Calculated properties

Pbcn-phase Hf0.5Zr0.5O2 with Al and Ta substituting 12.5% and 12.5% of the cations, respectively, fully relaxed, single Hf12Zr12Al4Ta4O64 SQS by HSE06 on r2SCAN+rVV10 geometries (remark: not checked against measurements) → energy above the polar orthorhombic phase (Pca2_1) -37.1 meV per formula unit
W (110), bare, tetrakis(ethylmethylamido)hafnium adsorbed on a full inhibitor layer of butanethiol (bound by BuSH → C4H9* + S* + ½ H2; 2.7 per nm²), less one molecule per cell,, supercell area of 1.48 nm² by transition-state theory on optB88-vdW//r2SCAN+rVV10 (remark: not checked against measurements; with estimated vibrations) → kB T² d ln k_des/dT for molecular desorption at 250 °C 1.29 eV, log10 of the molecular desorption rate constant in s⁻¹ at 150 °C 5.0, log10 of the molecular desorption rate constant in s⁻¹ at 250 °C 8.0, log10 of the molecular desorption rate constant in s⁻¹ at 350 °C 10.0
low-cristobalite SiO2 (101) facet terminated by single silanols at 4.9/nm², surface O atom (bonded to H and Si, and to Hf of the adsorbate; level with the adsorbate-free surface's top heavy atom) beside the adsorbed product of the step O-Hf(NEtMe)3* + Me2NNH2 → O-Hf(NEtMe)2(NHNMe2)* + HNEtMe (earlier: Hf(NEtMe)4 binds at O-H and loses NEtMe as HNEtMe), adsorbate coverage of 0.61 per nm² by HSE06 ΔSCF on r2SCAN+rVV10 geometries (remark: its lab check passed, but had no case like this; the product may have lower forms) → BE(O 1s) relative to E_vac of the surface prior to adsorption (single-line experimental calibration) 538.84 eV, O 1s binding energy shift relative to the substrate peak 0.89 eV
CoSi2 (space group Fm-3m), free-standing 0.75 nm thick (110) film, 4 atomic layers, with 5 F atoms/nm² adsorbed in an ordered layer on the top face, 300 K, current along [1-10] by r²SCAN (remark: not checked against measurements) → ballistic conductance per unit width at E − EF = -0.2 eV 5.52 G₀/nm, ballistic conductance per unit width at E − EF = -0.1 eV 5.43 G₀/nm, ballistic conductance per unit width at E − EF = +0.1 eV 5.56 G₀/nm, ballistic conductance per unit width at E − EF = +0.2 eV 5.42 G₀/nm
gas-phase dissociative ionization e⁻ + Hf(NEtMe)2 → Hf(NEtMe) + NEtMe⁺ (rearranged) + 2 e⁻ by ωB97M-V//ωB97X-D3(BJ) (remark: not checked against measurements) → thermochemical threshold at 0 K 8.96 eV
Al3Zr (zirconium trialuminide) (space group I4/mmm), tetragonal D0_23, Zr excess of 0.2 at.% by RPBE + dilute-defect thermodynamics (remark: the same calculation in r2SCAN missed its lab check on diffusion in compounds; may not be converged with the cell's size) → Ea = E_f + Em for diffusion along [001] mediated by Zr antisite-vacancy pairs at 300 °C, effective value 3.07 eV
Ru(acac)2 adsorbed on Al-terminated RuAl(100), acac: acetylacetonate by rev-vdW-DF2 (remark: this method missed its lab check) → formation energy referenced to solid Ru and gas-phase CH4, H2O and H2 6.42 eV
cubic aluminum phosphide, Mo_i defect by r2SCAN with HSE06 band edges (remark: a lower state may be missing) → ZPL (h⁺ capture at q = 0) 1.26 eV, lattice reorganization energy λ (h⁺ capture, initial q = 0) 0.21 eV, mean energy of the phonons coupled to hole capture by a centre of charge 0 43 meV, lower-bound Huang-Rhys factor for capture of a hole by the defect with charge 0 5.0, classical nonradiative hole-trapping barrier (defect charge 0 before capture) 1.27 eV, full width at half maximum of the emission band at 300 K for hole capture at charge 0 0.27 eV
gaseous YCl3(OH2)⁻, doublet, anion of: aquatrichloroyttrium by ωB97X-D3(BJ) → Hirshfeld spin population on the aqua ligand 0.03
bare (0001)-oriented ruthenium surface, surface Ru atom (bonded to H and 9 Ru, and to C of the adsorbate; level with the adsorbate-free surface's top heavy atom; one of 4 alike) beside intact adsorbed RuCp2, adsorbate coverage of 0.99 per nm² by r2SCAN ΔSCF on r2SCAN+rVV10 geometries (remark: its lab check passed, but had no case like this; partly dissociated, with a bond stretched by over 18%; at best metastable, as a reacted form is lower) → Ru 3d5/2 BE (vs. EF, one-point calibration to experiment) 279.75 eV, Ru 3d5/2 binding energy shift relative to the substrate peak -0.24 eV, initial-state contribution to the substrate-referenced ruthenium 3d5/2 binding-energy shift -0.28 eV, Ru 3d5/2 core-level shift from the substrate line (final-state part only) 0.04 eV
SiH3* on Mo(321), A = 1.11 nm² by r2SCAN+rVV10//rev-vdW-DF2 (remark: at best metastable in rev-vdW-DF2) → ΔEf per adsorbate at 3.6 nm^-2 vs. SiH4(g) and H2(g), mean -2.57 eV, ΔEf per adsorbate at 4.5 nm^-2 vs. SiH4(g) and H2(g), mean -2.53 eV, ΔEf per adsorbate at 5.4 nm^-2 vs. SiH4(g) and H2(g), mean -2.43 eV, ΔEf per adsorbate at 6.3 nm^-2 vs. SiH4(g) and H2(g), mean -2.31 eV
molybdenite (molybdenum disulfide) (space group P63/mmc), B_i defect, chemical potentials referenced to the elemental phases by r2SCAN+rVV10 with HSE06 band edges (remark: a lower state may be missing; not checked against measurements) → E_form (EF at midgap) 3.40 eV, stable charge state q at midgap EF -1 e
a free-standing (010) film of 6 cation layers cut from monoclinic (P21/c) ZrO2, with 1 HCl taken up on each face per 27 Å² cell by one-shot HSE06 on r2SCAN+rVV10 orbitals and geometries (remark: not checked against measurements; sensitive to the arrangement of H; the k-mesh can miss a band edge) → E_vac − E_CBM(bulk) averaged over both faces 3.79 eV
polar orthorhombic ZrO2 (space group 29) with a cation-site Ce fraction of 18.8%, fully relaxed, single Zr26Ce6O64 SQS by r2SCAN+rVV10 → mean qB(Ce) 2.41 e, mean qB(Zr) 2.69 e, mean qB(O) -1.32 e
Sb_Ti in TiSi2(111) (C54 phase, Si-terminated, site depth 1.8 Å), axis convention a < b < c, Sb relaxes away from the substitutional site by r2SCAN+rVV10 on rescaled rev-vdW-DF2 geometries (remark: the same calculation in rev-vdW-DF2 missed its lab check on pure metals; the clean surface is partly reconstructed) → substitutional impurity formation energy (μ_Sb set by gaseous SbH3 minus 3/2 H2, μ_Ti by bulk solid Ti) 1.67 eV, segregation energy E_seg with respect to the same type of site at a depth of 4.7 Å (negative if this site is favoured) -2.41 eV
formation of the IrHCl2⁺/Cl⁻ ion pair in electron collisions with free IrHCl3 molecules by r2SCAN-D4//ωB97X-D3(BJ) (remark: not checked against measurements) → thermochemical threshold at 0 K 8.44 eV
BiCuBa (space group P63/mmc), crystal structure from r2SCAN by r²SCAN (remark: without dispersion, so weakly bound layers or chains may lie too far apart; its Fermi surface is small, so slight doping could change this greatly; it has a gap, or nearly one, in some functional, so may be no metal) → Fermi velocity averaged over the Fermi surface 3.17 ×10⁵ m/s
Zn-O bond cleavage in Zn(OH)(H2O)2-OIn(OH)2(H2O) (a cluster model for In, Ga, Zn or Sn oxides such as IGZO or ITO) by aqueous HCl, extra explicit H2O: 3, etchant: 1 mol/L, preassociated, pathway: metal binds incoming ligand first by r2SCAN-D4/SMD//B3LYP-D4 (remark: this method missed its lab check; the metal has fewer neighbors than in many solids, so may react far more easily than its film; the metal may hold too few waters; ωB97M-V's barriers on metals are below measured ones; forms with a further bridge, which can be much lower, were left out) → Gibbs free energy barrier at 25 °C (largest rise from the reactants or any preceding minimum) 27.6 kJ/mol, lg(k/s⁻¹) per bond from Eyring theory at 25 °C and c(preassociated etchant) = 1 mol/L 8.0
amorphous multicomponent oxide with In, Ga and Zn cations in a mole ratio of 4:2:3, In atom (neighbours O at 2.10, 2.18, 2.20, 2.24 and 2.27 Å; H at 1.87 Å; nearest metal In at 2.98 Å; 1.87 Å from the defect) at an O vacancy holding two H (charge 0; as two H on metals; the missing O was bonded to 3 In; nearest metals In at 1.9 Å, In at 2.2 Å, In at 2.3 Å, Zn at 2.9 Å and Zn at 3.2 Å) by r²SCAN (remark: such values missed their lab check, which had only other elements; a learned potential made the glass) → C_Q(¹¹⁵In) 175 MHz, quadrupolar asymmetry parameter ηQ 0.51
surface reaction CHOH* → HCO* + H* on the Si-terminated MnP-type RhSi(011) surface (axes b < a < c) by optB88-vdW//rev-vdW-DF2 (remark: not checked against measurements) → reaction energy with each species adsorbed separately -0.46 eV
bare Si0.5Ge0.5(100) in the p(2×2) buckled-dimer reconstruction, B2H6 adsorbed, 1.22 nm² supercell, gas pressure 10 Pa by transition-state theory on optB88-vdW//r2SCAN+rVV10 (remark: not checked against measurements; one random arrangement of the alloy) → log10 θeq of the intact molecule at 250 °C, neglecting reactions -7.5
gas-phase dissociation disilazane → SiH3NH + SiH3 by ωB97M-V//ωB97X-D3(BJ) (remark: not checked against measurements) → BDE(0 K) 4.66 eV
electron-impact cracking of CoF3 gas to CoF2⁺ + F + 2e⁻ by ωB97M-V//ωB97X-D3(BJ) (remark: not checked against measurements) → thermochemical threshold at 0 K 14.16 eV
L12 Al3Sc (space group Pm-3m), In on Sc's site by RPBE (remark: not checked against measurements) → trace of the relaxation volume tensor 10.5 Å3, slope of the defect formation energy versus biaxial strain in the (001) plane (tensile positive) -85 meV/%, slope of defect formation energy vs. axial tensile strain, uniaxial stress in the [100] direction -35 meV/%
gas-phase reaction Zr(NMe2)3(OPh) → Zr(NMe2)3 + OPh by a collision-limit estimate on PBE0-D3(BJ) (remark: not checked against measurements) → upper-limit estimate of log10(k∞ / s⁻¹) at T = 200 °C -26.6, upper-limit estimate of log10(k∞ / s⁻¹) at T = 300 °C -18.6, upper-limit estimate of log10(k∞ / s⁻¹) at T = 400 °C -13.0
gas-phase oxidative addition Mo(CH2CHCH2)Cp(CO) + SiH4 → MoH(CH2CHCH2)(SiH3)Cp(CO) by collision theory for hard spheres 5 Å across (remark: not checked against measurements; no saddle was found, and the real rate may be far lower; may be far slower at low pressure) → log10 k∞ at 100 °C (upper limit, k∞ in cm³ molecule⁻¹ s⁻¹) -9.4, log10 k∞ at 200 °C (upper limit, k∞ in cm³ molecule⁻¹ s⁻¹) -9.3, log10 k∞ at 300 °C (upper limit, k∞ in cm³ molecule⁻¹ s⁻¹) -9.3, log10 k∞ at 400 °C (upper limit, k∞ in cm³ molecule⁻¹ s⁻¹) -9.3
the gas-phase reaction SiH2(CO) → SiH2 + CO by CCSD(T)//PBE0-D3(BJ) (remark: not checked against measurements) → bond dissociation enthalpy, ΔH_298 90.8 kJ/mol
Cl-terminated Si(100)-(2×1) (one Cl per dimer atom), O atom (in C4H12HfO4; bonded to C and Hf; one of 2 alike) of reacted Hf(OMe)4 (turned into C4H12Cl2HfO4 (with Cl2 from the slab, on Si)), adsorbate coverage of 0.85 per nm² by r2SCAN on r2SCAN+rVV10 geometries (remark: other products may be lower) → Bader charge on O in the ground state -1.22 e, O Bader charge (core-hole state, incl. hole charge) -0.70 e, screening electrons gained by the adsorbate with the core hole (Bader count, which overstates charge transfer) 0.24, initial-state O 1s CLS range over like atoms (max − min) 0.09 eV
rutile-phase TiO2 with 1 substitutional Si on the Ti sublattice per 8-formula-unit supercell, (001)-oriented film under 0% epitaxial strain, C2/m symmetry, axes of the ideal rutile cell, a ≤ b by r2SCAN+rVV10 (remark: not checked against measurements) → lattice parameter a 4.539 angstrom, lattice constant b 4.539 angstrom, c-axis lattice constant 2.921 angstrom, unit-cell volume per formula unit (V/Z) 30.09 Å3, largest absolute difference between a cell angle and 90° 0.2 degrees
Mo(NtBu)2(NMe2)2 adsorbed on β-Si3N4(0001) with 6.0 F and 6.0 NH per nm², molecularly adsorbed at 0.67 per nm² by r2SCAN+rVV10 → Bader charge on the adsorbate (net, positive for electron loss) 0.05 e, ΔE_vac on adsorption -0.06 eV
homogeneous gas reaction MoOCl4 + NH3 → Mo(NH2)(OH)Cl4 (addition route) by ωB97X-D3(BJ) → entropy change from separated reactants to the transition state on the singlet potential energy surface at 298 K and 1 bar -146.0 J/(mol K), ΔE_ZPE (singlet TS minus separated reactants) -0.3 kJ/mol
amorphous In-Ga-Zn oxide (In:Ga:Zn = 1:1:4), O atom (bonded to 1 In, 1 Ga and 1 Zn; to 1 In, 1 Ga and 2 Zn without the defect; 2.37 Å from the defect) at an O vacancy (charge +2; the missing O was bonded to 2 In and 2 Zn; nearest metals Zn at 2.4 Å, In at 2.4 Å, In at 2.4 Å, Zn at 2.9 Å and Zn at 3.4 Å) by HSE06 on r2SCAN geometries (remark: such values missed their lab check; a learned potential made the glass) → oxygen-17 quadrupolar coupling C_Q 5.30 MHz